r2SCAN predicts that NbNiPd (I4mm) (remark: doubtful: differences from other cells or methods may come from unequal k-meshes, smearings or other settings) has a softest optical mode frequency at q = 0 (negative if unstable) of 157.1 cm-1. r2SCAN+D3(BJ) predicts that KZnAuSe2 (Cmme) has a mean electronic dielectric constant ε_∞ of 5.657 and a n_avg (long-wavelength limit, mean over directions) of 2.378.